Simulation summary

Calculations on CH<sub>2</sub>CH<sub>2</sub>OH on Ir(111) in the presence of preadsorbed EtCp (1.9 ligands/nm²) (supercell area of 1.61 nm²) with rev-vdW-DF2 yield an adsorbate net charge from Bader charge analysis of -0.15 e, a ΔΦ<sub>ads</sub> of -0.12 eV and a highest harmonic wavenumber of the adsorbate of 3408 1/cm.
Calculations on an intermediate of the gas-phase reaction MoH2Cp2 + Si(OCH3)(OSiH3)3 → MoH(OSi(OSiH3)3)Cp2 + CH4 (singlet, whose only reacting bonds are the old Mo-H and the new C-H; second reactant: a molecular model of a methoxy group; surface modeled: silica) with PW6B95-D3(BJ)//ωB97X-D3(BJ) (remark: not checked against measurements) yield a ΔH_298 with respect to the isolated reactants of 65.3 kJ/mol.
With r2SCAN molecular dynamics, we obtain for the recoil ejection of In from the surface of bare InAs(110) surface (T = 0 K, cell area A = 1.57 nm², E<sub>recoil</sub> = 6.49 eV, outward and ⊥ surface, In bound to 3 substrate As atoms, height −0.72 Å relative to the topmost atom, single trajectory) a site-projected magnetic moment of the In (atomic spheres) at 139.29 fs of 0.01 μ_B, a site-projected magnetic moment of the In (atomic spheres) at 162.51 fs of 0.00 μ_B, a site-projected magnetic moment of the In (atomic spheres) at 193.27 fs of 0.00 μ_B and a site-projected magnetic moment of the In (atomic spheres) at 227.64 fs of 0.08 μ_B.
With rev-vdW-DF2, we obtain for an ordered monolayer of the amine C8H19N (R-NH2 → RNH2*, R = octyl) on clean α-Al<sub>2</sub>O<sub>3</sub>(1-102) surface (4.11 × 10¹⁴ molecules/cm², 1 per cell) (remark: this kind of calculation missed its lab check) a film thickness from the topmost atom of the uncoated substrate to the topmost atom of the monolayer, ignoring hydrogen of 8.6 Å.
With LAK on r2SCAN geometries, we obtain for an O atom (neighbours Ga at 1.82 Å (which has 4 O), Ga at 1.85 Å (3 O), Ga at 2.18 Å (5 O); 2.17 Å from the defect) at an O vacancy with one H 3.4 Å away (charge 0; as H on metal; the missing O was bonded to 3 Ga; the metals nearest to the vacant site are Ga at 2.2 Å, Ga at 2.4 Å, Ga at 2.6 Å, Ga at 3.1 Å and Ga at 3.3 Å) in a-Ga<sub>2</sub>O<sub>3</sub> (remark: a learned potential made the glass; this form is never the stable one in HSE06) an integrated s spin density within the atom's PAW sphere of 0.005 electrons and a l = 1 projected spin population in the atom's PAW augmentation sphere of 0.055 electrons.
With HSE06, we obtain for a vacant Si site near the boundary between SiO<sub>2</sub> and a Si(111) substrate (d = 0.9 Å into Si from interface 1, site coordinated by 1 O and 3 Si atoms) (remark: one site in one model; one charge is only metastable; includes a wider rearrangement of the stack; the carrier is trapped on other atoms nearby; its rebonding leaves an atom further out short of a bond; this method missed its lab check; includes rebonding) an optical (vertical) transition level ε<sub>opt</sub>(-2→-1) above the valence band edge of Si of 1.16 eV, an ionic relaxation energy in charge state -1 after a vertical transition from charge state -2 of 0.46 eV and a configuration-coordinate difference ΔQ between the -1 and -2 charge states of 12.9 amu^½ Å.
With HSE06 on r2SCAN geometries, we obtain for AlP (F-43m) with S on 6.25% of the P sites (1.5×10²¹ cm⁻³) (periodic array of neutral dopants, at the undoped r2SCAN lattice, no spin-orbit coupling) (remark: not checked against measurements) a Fermi level relative to the conduction band minimum of 0.530 eV.
Calculations on polar orthorhombic (Pca21) ZrO2 with Si on 3.12% of the cation sites and Ti on 3.12% of the cation sites (stress-free, one quasi-random Zr30SiTiO64 cell, uniform polarization reversal with oxygen crossing the cation planes, through Pbcm) with PBEsol (remark: the same calculation in r2SCAN+rVV10 missed its lab check; the polar phase is strongly distorted; real films switch at far lower fields) yield an intrinsic E<sub>c</sub> from the steepest slope of the path (forward) of 26.0 MV/cm and a backward intrinsic coercive field (maximum-slope estimate from the switching path) of 13.6 MV/cm.